Computed values

LAK on r2SCAN geometries run on amorphous InGaZnO4 of low density (4.75 g/cm³), H atom (neighbours Zn at 1.78 Å (which has 3 O); nearest O at 2.42 and 2.65 Å; H at 2.17 Å) with the most spin in its sphere at an O vacancy holding two H (charge +1; as two H on metals; the missing O was bonded to 1 In and 3 Zn; nearest metals Zn at 1.8 Å, In at 2.0 Å, Zn at 2.1 Å, Zn at 3.0 Å and Zn at 3.1 Å) (remark: a learned potential made the glass; the structure isn't a minimum in HSE06; this form is never the stable one in HSE06) finished: s contribution to the local spin moment in the PAW sphere = 0.274 electrons